sapphire (aluminum oxide), Zr–H defect pair (Zr_Al–H_i), charge -1, spin 1/2, about C1 symmetry, nucleus: Al with 6 O at 1.85 to 2.01 Å, 3.44 Å from the atom with the most spin by r²SCAN on HSE06 geometries -> ²⁷Al quadrupolar coupling constant -5.41 MHz, site spin magnetisation (Voronoi-cell integration) 0.003 electrons
ordered Hf0.5Zr0.5O2 (Pc), Al–Ga defect pair (Al_Zr–Ga_Hf), polar orthorhombic phase, Hf and Zr in alternate (001) planes, charge -1, spin 1/2, about C1 symmetry, nucleus: Al with 6 O at 1.92 to 2.00 Å, part of the defect, 1.95 Å from the atom with the most spin by DD-PBE0 on HSE06 geometries (remark: this charge is never the stable one) -> ²⁷Al quadrupolar coupling constant 2.85 MHz, site spin magnetisation (Voronoi-cell integration) -0.007 electrons
wurtzite aluminum nitride, B–Ca defect pair (B_Al–Ca_Al), charge +1, spin 1, about C1 symmetry, nucleus: Al with 4 N at 1.84 to 1.92 Å, 1.88 Å from the atom with the most spin by DD-PBE0 on HSE06 geometries -> ²⁷Al quadrupolar coupling constant -8.73 MHz, site spin magnetisation (Voronoi-cell integration) 0.001 electrons
quartz-type germania, Al–F defect pair (Al_Ge–F_O), charge +1, spin 1/2, about C1 symmetry, nucleus: Al with 3 O at 1.68 to 1.82 Å and 1 F at 1.77 Å, part of the defect, 1.82 Å from the atom with the most spin by DD-PBE0 on HSE06 geometries (remark: HSE06, which gave the structure, may spread the hole too far) -> ²⁷Al quadrupolar coupling constant -19.4 MHz, site spin magnetisation (Voronoi-cell integration) -0.011 electrons